First-principles data

trigonal PtGaTaTe5 (P-3, No. 147); r2SCAN+rVV10; magnetic moment per atom: 0.0 μB/atom
tetragonal Tb3V (P4/mmm, No. 123); r2SCAN (remark: 4f moments left out); magnetic moment per atom: 0.0 μB/atom
rhombohedral Ba3Ru2O9 (R-3c, No. 167); r2SCAN; elastic shear modulus: 31 GPa; Young's modulus E: 83 GPa
tetragonal ordered W0.8Mo0.2 (I4/m, No. 87), (312) slab; r2SCAN; workfunction: 4.2 eV
triclinic Ni3SnO5 (P-1, No. 2); r2SCAN+U+rVV10; ρ: 6.84 g cm⁻³; E_compound − E_competing phases: 36 meV atom⁻¹
hexagonal Mn3C6N8S3 (P-6, No. 174); r2SCAN+rVV10 (remark: the magnetic order is undecided); maximum local magnetic moment: 4.18 Bohr magnetons; magnetization: 0.20 T; ferromagnetic stabilization energy relative to the lowest competing magnetic order: -119 meV per magnetic atom
Li2Zr2IrPtAlSn (R3m); HSEsol; E_form: -1.0 eV/atom
orthorhombic CoPd5CuGaS2 (C222, No. 21); PBEsol (remark: the magnetic order is undecided); maximum local magnetic moment: 0.84 Bohr magnetons; magnetization: 0.00 T; Fermi-level spin polarization magnitude: 0.00 %; ferromagnetic stabilization energy relative to the lowest competing magnetic order: -2 meV per magnetic atom
tetragonal LiHg2InS4 (I-4, No. 82); r2SCAN+rVV10; magnetic moment per atom: 0.0 μB/atom
ZrTi3Mn6Co2 (P3m1); r2SCAN; elastic shear modulus: 76 GPa; Young's modulus E: 185 GPa
tetragonal Cr3Nb2WO12 (I4_1md, No. 109); a test of r2SCAN+U's magnetic order (no splitting calculated); average altermagnetic spin splitting (HSE06): 0.000 eV
orthorhombic LiNiMnO4 (Imma, No. 74); r2SCAN+U; E_form: -1.7 eV/atom
monoclinic RhZrSbSe5 (C2/m, No. 12); r2SCAN+rVV10; magnetic moment per atom: 0.0 μB/atom
hexagonal Mg3Ti5N4 (P6_3/mmc, No. 194); r2SCAN; ρ: 3.91 g cm⁻³; cohesive energy per atom: 5.29 eV/atom; density of states at the Fermi level: 0.511 per eV per atom
rhombohedral Pb2ScOsO6 (R3, No. 146); HSE06 (remark: the magnetic order is undecided); magnetic moment per atom: 0.0 μB/atom
trigonal CsInZr6F26 (P3m1, No. 156); r2SCAN+rVV10; magnetic moment per atom: 0.0 μB/atom
monoclinic CeMnFeB6 (C2/m, No. 12), (11-1) slab; r2SCAN; workfunction: 4.1 eV
Al2SnAs2 (Pmn21); r2SCAN+rVV10; magnetic moment per atom: 0.0 μB/atom
monoclinic NiPd2O5 (P2_1/c, No. 14); r2SCAN+U; volume per atom: 10 Å^3/atom
trigonal KBiIrO6 (P312, No. 149); r2SCAN; m_net per magnetic atom (spins free to rotate): 0.00 Bohr magnetons
monoclinic Cs4Pb2CoMnF12 (C2, No. 5); HSE06; computed energy gap: 4.6 eV
Cu5RuO4 (P2/m); r2SCAN (remark: the magnetic order is undecided); maximum local magnetic moment: 1.12 Bohr magnetons; magnetization: 0.00 T; Fermi-level spin polarization magnitude: 0.00 %
CaCd4O5 (I4/m); HSE06; computed Eg^dir: 2.59 eV
monoclinic Ga3S7 (Pc, No. 7); r2SCAN+rVV10; magnetic moment per atom: 0.0 μB/atom
monoclinic Mg2VO3 (Cm, No. 8); r2SCAN+U; volume per atom: 10 Å^3/atom
Y2Mn2O5 (Pnma); HSE06; maximum local magnetic moment: 4.03 Bohr magnetons; magnetization: 0.00 T; ferromagnetic stabilization energy relative to the lowest competing magnetic order: -112 meV per magnetic atom
tetragonal thallium gallium diselenide (I4/mcm, No. 140), start: r²SCAN; G0W0 from r2SCAN; minimum direct G0W0 band gap (r2SCAN starting point): 1.46 eV; offset of the smallest direct gap above the band gap in G0W0 starting from r2SCAN: 0.00 eV
tetragonal Nd2Fe2O3Se2 (I4/mmm, No. 139); r2SCAN (remark: 4f moments left out); maximum local magnetic moment: 3.19 Bohr magnetons; magnetization: 0.00 T; ferromagnetic stabilization energy relative to the lowest competing magnetic order: -46 meV per magnetic atom
trigonal Fe4GaSb (P3m1, No. 156); r2SCAN+rVV10; computed energy gap: 0.0 eV
orthorhombic Li4AgO3 (Pmmm, No. 47); HSE06; magnetic moment per atom: 0.0 μB/atom
orthorhombic Li2CoO2 (Ibca, No. 73); r2SCAN+U; computed Eg^dir: 2.41 eV
rhombohedral MgScTi3V3N8 (R-3m, No. 166), double counting: fixed, bands: r2scan, kelvin: 600; r2SCAN+DMFT at 600 K with a fixed double counting; DMFT magnetic-ion character of the band-edge states (lesser of the two edge values, 0 if there is no gap or a broad band defines it): 0.00 %